Calculated properties

With GAM, we obtain for triclinic C14H14N4O4 (No. 2) (+4.5% biaxial strain parallel to (100), zero out-of-plane strain) (remark: doubtful) a mean electron mass of 6.74 m_e.

Calculations on monoclinic beryllium zinc telluride BeZnTe2 (No. 6) (Pm chemical order, 58% hetero-pairs) with TASK yield a mean electron mass of 0.38 m_e.

With r2SCAN+D3(BJ), we obtain for C20H10N2 (P-1) a mean electron mass of 3.05 m_e.

With r2SCAN+rVV10, we obtain for monoclinic MoSeTe (No. 8) (ε_biax = -1% in the (100) plane) (remark: doubtful) a mean electron mass of 0.59 m_e.